| Compound | Case | Functional | Remark | Result |
|---|---|---|---|---|
| gas-phase reaction MoOCl4 + HOSiH2OSiH2OH → Mo(OSiH2OSiH2OH)(OH)Cl4 | second reactant: a molecular model of a pair of neighbouring silanols; surface modeled: silica | r2SCAN-D4//ωB97X-D3(BJ) | not checked against measurements | enthalpy of reaction at 298 K -9.0 kJ/mol |
| gas-phase reaction BCl2(NHtBu) → BCl2(NH2) + Me2C=CH2 | - | r2SCAN-D4//PBE0-D3(BJ) | not checked against measurements | reaction enthalpy at 298 K 61.0 kJ/mol |
| gas-phase reaction Hf(CH3O)(MeCp)2(CH3) + SiH3OH → Hf(OSiH3)(MeCp)2(CH3) + CH3OH | second reactant: a molecular model of a lone silanol, in its smallest model; surface modeled: silica | r2SCAN-D4//ωB97X-D3(BJ) | not checked against measurements | enthalpy of reaction at 298 K -22.4 kJ/mol |
| vapor-phase oxidative addition (OA) step IrCl3 + H2 → IrH2Cl3 | - | ωB97M-V//ωB97X-D3(BJ) | this method missed its lab check on transition metals' reaction enthalpies; a species has a lower, rearranged form; strong spin-orbit coupling is left out | enthalpy of reaction at 298 K -51.6 kJ/mol; ΔG_rxn (100 °C, 1 bar) -7.9 kJ/mol; ΔG_rxn (200 °C, 1 bar) 4.1 kJ/mol; ΔG_rxn (300 °C, 1 bar) 16.1 kJ/mol; ΔG_rxn (400 °C, 1 bar) 28.2 kJ/mol |